First-principles data

At the PBEsol level, the band of the O-H stretch of OH bonded to Si (mixed with the O-H stretch of weakly hydrogen-bonded OH bonded to Si; the lower in wavenumber of 2 such; one mode per cell) at the reacting site before the step La-O-H* + HfCl4 → La-O-HfCl3* + HCl (earlier: LaCp3 binds at O-H and loses Cp as CpH, then H2O replaces the grafted group's Cp with OH, releasing CpH (twice)) on OH-terminated α-cristobalite SiO2(101) with 4.9 single Si-OH groups per nm² (cell area 1.6 nm²) (remark: not checked against measurements; other bonds also changed, which the equation doesn't show) shows a surface-normal component of the infrared intensity per cell of 11 km/mol.
According to rev-vdW-DF2, the band of the antisymmetric Ru-C stretch of CH bonded to two C and two Ru (mixed with the antisymmetric Ru-C stretch of CH bonded to two C and Ru; one mode per cell) at the reacting site after the step RuCp2 → C10H9Ru* + H* (RuCp2 dissociates at a C-H bond of a ring) on Ru(0001) with no preadsorbed species (cell area 1.0 nm²) (remark: not checked against measurements; the product may have lower forms) has a surface-normal component of the infrared intensity per cell of 0.1 km/mol.
At the r²SCAN+rVV10 level, the band of the O-H stretch of weakly hydrogen-bonded OH bonded to two Hf (one mode per cell) at the reacting site after the step O-H* + SiMe3(NMe2) → O-SiMe3* + HNMe2 on amorphous HfO2 with 6.7 OH per nm² (1.2 nm² cell) (remark: not checked against measurements; one small patch, and a learned potential made the glass; the product may have lower forms) shows a surface-normal component of the infrared intensity per cell of 120 km/mol.
At the r²SCAN+rVV10 level, the band of the antisymmetric Si-N stretch of N bonded to Hf and two Si (one mode per cell) at the reacting site after the step N-HfCl2(NH2)* + NH3 → N-HfCl(NH2)2* + HCl (earlier: HfCl4 binds at N-H and loses Cl as HCl, then NH3 replaces the grafted group's Cl with NH2, releasing HCl) on β-Si3N4(0001) with 6.0 NH2 and 6.0 NH per nm² (1.5 nm² cell) (remark: not checked against measurements; the product may have lower forms) shows a surface-normal component of the infrared intensity per cell of 61 km/mol.